First-principles data

Task: estimate the rev-vdW-DF2 result for an ordered monolayer of the phosphonic acid C18H39O3P (R-PO(OH)2 → RPO3* + H2, R = octadecyl) on (111) face of bare platinum (surface density 4.28 molecules per nm², 2 in each cell) (remark: this kind of calculation missed its lab check; such tilts were far too large).
Answer: mean tilt angle θ of the tails relative to the surface normal 42 degrees

Task: estimate the rev-vdW-DF2 result for an ordered monolayer of the thiol C12H10S (R-SH → RS* + ½ H2, R = biphenyl-4-yl) on (0001) face of bare cobalt (surface density 4.76 molecules per nm², 2 in each cell) (remark: this kind of calculation missed its lab check; such tilts were far too large).
Answer: mean tilt angle θ of the tails relative to the surface normal 12.5 degrees

Task: estimate the rev-vdW-DF2 result for an ordered monolayer of the phosphonic acid C6H7O3P (R-PO(OH)2 → RPO3H* + H*, R = phenyl, H* on a surface anion) on uncoated MgO(100) substrate (surface density 4.55 molecules per nm², 2 in each cell) (remark: this kind of calculation missed its lab check; such tilts were far too large; protons moved, so the layer isn't quite the equation's product; the molecules pull a cation off the surface, and may etch it).
Answer: mean tilt angle θ of the tails relative to the surface normal 17 degrees

Q: What does rev-vdW-DF2 give for an ordered monolayer of the carboxylic acid C7H6O2 (R-COOH → RCOO* + ½ H2, R = phenyl) on bare RuAl(110) (3.99 molecules per nm², 2 per cell) (remark: this kind of calculation missed its lab check; r2SCAN+rVV10's magnetism here may be an artefact; such tilts were far too large)?
A: The mean tilt angle θ of the tails relative to the surface normal is 9 degrees.